First-principles data

Within PBE+D3(BJ), a sheet of MoSSe [P63mc] (3 layers) is found to have a cleaving energy of 0.6 J m⁻².

Within LDA, the (100) surface of Sc3Ga2N5 [C2/m] (13.9 Å film) is found to have an IP of 5.0 eV.